Computed values

According to RPBE + defect scattering theory, substitutional N (N_Nb) in the off-centre configuration in niobium disilicide [P6$_2$22] (remark: not checked against measurements) has a direction-averaged residual resistivity per atomic percent in the dilute limit of 68.3 μΩ cm per at.%.

At the DFT-r2SCAN level, interstitial H in amorphous InGaZnO4 (cooled at 270 K/ps) (charge -1, with H bonded to Ga at 1.55 Å, and 2.71 Å from the nearest O) (remark: a learned potential made the glass; this method's wavenumbers just missed their lab check) shows a highest harmonic wavenumber of H of 1920 1/cm and a net charge on H by Bader partitioning of -0.38 e.

According to CCSD(T)//ωB97X-D3(BJ), the gas-phase dissociative ionization e⁻ + SiCpF2 → SiCpF⁺ + F + 2 e⁻ (remark: not checked against measurements) has a thermochemical reaction threshold ΔE(0 K) of 12.71 eV.

At the HSE06-D3(BJ)//r2SCAN+rVV10 level, the reaction O-HfI3* + H2O → O-HfI2(OH)* + HI (co-reactant's ligand exchange; following O-H* + HfI4 → O-HfI3* + HI; the grafted Hf is bonded to one O and one OH of the surface) on α-cristobalite SiO2(101) with 4.9 single silanols per nm² (1.63 nm² cell) (remark: not checked against measurements) shows a binding energy before reaction (negative if bound) of -1.16 eV, an overall reaction energy, from separated reactants to separated products of 0.24 eV, a ΔE$_{rxn}$ from the separated reactants to the adsorbed products, prior to desorption of -0.24 eV and an energy cost of desorbing the gaseous product from the surface of 0.47 eV.